First-principles data

At the HSE06 level, a B-for-C substitution adjacent to a Si antisite on the C site in 4H-carborundum (most stable configuration of each charge state) (remark: not checked against measurements) shows a lowest eigenvalue of the elastic dipole tensor in charge state +1, with the Fermi level at the VBM (positive for lattice expansion) of 3.1 eV, an intermediate principal component of the defect elastic dipole in charge state +1, Fermi energy at the valence-band maximum, positive for a defect that expands the host of 33.1 eV and a largest eigenvalue of the defect force-dipole tensor at charge +1, with the Fermi level at the valence band edge (positive when the defect expands the lattice) of 36.8 eV.
At the r²SCAN level, a Mg-for-Ge substitution in alpha-quartz germanium oxide (P3$_1$21, No. 152) (most stable configuration of each charge state) (remark: a doubtful state; not checked against measurements) shows a lowest principal value of the force dipole tensor at defect charge q = 0 (positive when it dilates the crystal) of -8.8 eV, an intermediate eigenvalue of the elastic dipole tensor in charge state 0 (positive for lattice expansion) of -2.1 eV and a largest eigenvalue of the defect force-dipole tensor at charge 0 (positive when the defect expands the lattice) of 10.3 eV.
At the DD-r2SCAN level, a Sn-for-Ga substitution adjacent to a N-site vacancy in hexagonal gallium(III) nitride (most stable configuration of each charge state) (remark: not checked against measurements) shows a lowest principal value of the force dipole tensor at defect charge q = 0 (positive when it dilates the crystal) of -2.1 eV, an intermediate eigenvalue of the elastic dipole tensor in charge state 0 (positive for lattice expansion) of 2.0 eV and a largest eigenvalue of the defect force-dipole tensor at charge 0 (positive when the defect expands the lattice) of 16.2 eV.
At the DD-r2SCAN level, a Cl-for-O substitution adjacent to a Zn-for-Al substitution in α-aluminium oxide (most stable configuration of each charge state) (remark: the supercell may bias an open shell's anisotropy; not checked against measurements) shows a lowest eigenvalue of the elastic dipole tensor in charge state +1, with the Fermi level at the VBM (positive for lattice expansion) of 24.2 eV, an intermediate principal component of the defect elastic dipole in charge state +1, Fermi energy at the valence-band maximum, positive for a defect that expands the host of 26.9 eV and a largest eigenvalue of the defect force-dipole tensor at charge +1, with the Fermi level at the valence band edge (positive when the defect expands the lattice) of 38.5 eV.
According to DD-r2SCAN, Au at a substitutional site adjacent to interstitial H in diamond cubic elemental silicon (most stable configuration of each charge state) has a lowest eigenvalue of the elastic dipole tensor in charge state +1, with the Fermi level at the VBM (positive for lattice expansion) of -3.8 eV, an intermediate principal component of the defect elastic dipole in charge state +1, Fermi energy at the valence-band maximum, positive for a defect that expands the host of 4.1 eV and a largest eigenvalue of the defect force-dipole tensor at charge +1, with the Fermi level at the valence band edge (positive when the defect expands the lattice) of 11.7 eV.
According to DD-r2SCAN, B at a substitutional site adjacent to Be at a substitutional site in cubic diamond (carbon) (most stable configuration of each charge state) has a lowest principal value of the force dipole tensor at defect charge q = 0 (positive when it dilates the crystal) of 8.1 eV, an intermediate eigenvalue of the elastic dipole tensor in charge state 0 (positive for lattice expansion) of 18.9 eV and a largest eigenvalue of the defect force-dipole tensor at charge 0 (positive when the defect expands the lattice) of 27.0 eV.
At the r²SCAN level, a vanadium-for-Sn substitution in rutile stannic oxide (P4$_2$/mnm, No. 136) (most stable configuration of each charge state) (remark: the supercell may bias an open shell's anisotropy; not checked against measurements) shows a lowest eigenvalue of the elastic dipole tensor in charge state -1, with the Fermi level at the VBM (positive for lattice expansion) of -4.1 eV, an intermediate principal component of the defect elastic dipole in charge state -1, Fermi energy at the valence-band maximum, positive for a defect that expands the host of -3.9 eV and a largest eigenvalue of the defect force-dipole tensor at charge -1, with the Fermi level at the valence band edge (positive when the defect expands the lattice) of -2.5 eV.
At the r²SCAN level, a C-for-Si substitution adjacent to a Si-site vacancy in alpha-quartz silicon dioxide (most stable configuration of each charge state) (remark: depends on the cell's size; not checked against measurements) shows a lowest principal value of the force dipole tensor at defect charge q = 0 (positive when it dilates the crystal) of -28.8 eV, an intermediate eigenvalue of the elastic dipole tensor in charge state 0 (positive for lattice expansion) of -5.9 eV and a largest eigenvalue of the defect force-dipole tensor at charge 0 (positive when the defect expands the lattice) of 13.8 eV.
According to r²SCAN, interstitial Se in zinc-blende ZnSe (F$\bar{4}$3m, No. 216) (most stable configuration of each charge state) (remark: not checked against measurements) has a lowest principal value of the force dipole tensor at defect charge q = 0 (positive when it dilates the crystal) of 8.9 eV, an intermediate eigenvalue of the elastic dipole tensor in charge state 0 (positive for lattice expansion) of 12.3 eV and a largest eigenvalue of the defect force-dipole tensor at charge 0 (positive when the defect expands the lattice) of 14.8 eV.
According to HSE06, Ag on Ga's site in CuAu-I ordered InGaAs2 (P-4m2) (an ordered alloy, in its lowest form at each charge) (remark: not checked against measurements) has a lowest eigenvalue of the elastic dipole tensor in charge state -1, with the Fermi level at the VBM (positive for lattice expansion) of 0.4 eV, an intermediate principal component of the defect elastic dipole in charge state -1, Fermi energy at the valence-band maximum, positive for a defect that expands the host of 3.1 eV and a largest eigenvalue of the defect force-dipole tensor at charge -1, with the Fermi level at the valence band edge (positive when the defect expands the lattice) of 3.1 eV.
At the DD-r2SCAN level, a N-for-O substitution adjacent to a S-for-O substitution in monoclinic gallia (most stable configuration of each charge state) (remark: not checked against measurements) shows a lowest eigenvalue of the elastic dipole tensor in charge state -1, with the Fermi level at the VBM (positive for lattice expansion) of 15.2 eV, an intermediate principal component of the defect elastic dipole in charge state -1, Fermi energy at the valence-band maximum, positive for a defect that expands the host of 17.0 eV and a largest eigenvalue of the defect force-dipole tensor at charge -1, with the Fermi level at the valence band edge (positive when the defect expands the lattice) of 21.8 eV.
At the r²SCAN level, Cr on Al's site in rhombohedral LaAlO3 (R-3c) (in its lowest form at each charge) (remark: rough, as the host's stress is far from linear; the supercell may bias an open shell's anisotropy; not checked against measurements) shows a lowest eigenvalue of the elastic dipole tensor in charge state +1, with the Fermi level at the VBM (positive for lattice expansion) of 1.3 eV, an intermediate principal component of the defect elastic dipole in charge state +1, Fermi energy at the valence-band maximum, positive for a defect that expands the host of 2.5 eV and a largest eigenvalue of the defect force-dipole tensor at charge +1, with the Fermi level at the valence band edge (positive when the defect expands the lattice) of 4.0 eV.